Simulation summary

RPBE gives the (111) surface of γ′-Ni3Al (Pm-3m) (slab: large) an adsorption energy of O by RPBE of -0.06 eV.

r²SCAN+rVV10 predicts that LiPaO3 (R-3m) has a volume of 12.3 Å³ per atom.

r²SCAN+rVV10 predicts that Rb₂Mg₁₇Te₁₈ (#115) has a net moment of 0.00 μB per atom.

HSE06 predicts that Zr₂GeSeS₄ (#160) has a net moment of 0.00 μB per atom.